Computed values

compound	case	functional	remark	result
monoclinic HfO₂(1̄11) hydroxylated to 2.3 bridged and 2.3 terminal OH groups/nm²	surface Hf atom (bonded to 6 O, and to Si of the adsorbate; 1.5 Å below the adsorbate-free surface's top heavy atom) beside intact adsorbed SiH2, adsorbate coverage of 0.76 per nm²	r2SCAN ΔSCF on r2SCAN+rVV10 geometries	its lab check passed, but had no case like this; less sure for a transition metal in a compound	EB(Hf 4f7/2) − EB(substrate Hf 4f7/2) -0.40 eV; initial-state component of the Hf 4f7/2 binding energy shift with respect to the substrate line -0.33 eV; core-hole screening contribution to the Hf 4f7/2 BE shift relative to the substrate signal -0.07 eV
the reactant complex of the gas-phase oxidative addition Ru(CO)3 + H2S → RuH(SH)(CO)3	singlet	ωB97X-D3(BJ)	-	ΔS with respect to the free reactants at 298 K and 1 bar -148.4 J/(mol K); sum of Hirshfeld atomic charges Σq over the fragment from reactant 1 -0.23 e
clean (110) surface of molybdenum	band of the symmetric Mo-C stretch of CH2 bonded to C and three Mo (mixed with the skeletal bend at CH2 bonded to C and three Mo; skeletal bend at Mo bonded to C and 10 Mo; one mode per cell) at the reacting site before the step Et* → CH2=CH2* + H* (earlier: Et is adsorbed alone), 1.1 nm² surface cell	r2SCAN+rVV10	-	average bond length for the stretching mode 2.282 Å; interatomic force constant along the bond axis, from the Cartesian Hessian 4.9 eV/Å²; weight of the assigned motion in the band 63 %
hydroxylated monoclinic ZrO2(001), with 7.5 bridging OH per nm²	band of the bend of OH bonded to two Zr (the 3rd highest in wavenumber of 4 such; one mode per cell) at the reacting site after the step O-H* + HfCl4 → O-HfCl3* + HCl, 1.1 nm² cell	DFT (PBEsol)	not checked against measurements; the product may have lower forms; rough, from few k-points	in-plane IR intensity per cell (x + y) 130 km/mol